{"compound": "V2AlC MAX phase", "space_group": "P63/mmc", "system": "Zr substituting for V, 1 in 16", "method": "r2SCAN", "electronic density of states near the Fermi level (within about 0.4 eV) [states/eV per atom]": 0.528}
{"compound": "NbV5Fe2", "space_group": "I4/mmm", "method": "OFR2", "remark": "doubtful: it includes the strain energy of another functional's geometry", "ΔE_mix vs. P4/mmm Nb3Fe and P4/mmm V3Fe [meV atom⁻¹]": 61.88}
{"compound": "VNb2TaC4", "space_group": "R-3m", "system": "Ge substituting for C (next to 3 Nb and 3 Ta), 1 in 16", "method": "MACE-MPA-0 (machine-learned potential)", "substitution energy E_sub [eV]": 3.30}
{"compound": "Cs4K4TeSe3", "space_group": "I4mm", "method": "r2SCAN", "calculated density [g/cc]": 3.462, "mean distance to the closest neighbouring atom [Å]": 3.413, "lattice parameter along the a axis [Å]": 7.609, "unit cell dimension c [Å]": 17.44, "mean Se–neighbor distance (9 nearest neighbors) [Å]": 3.634, "mean Te–neighbor distance (9 nearest neighbors) [Å]": 3.707}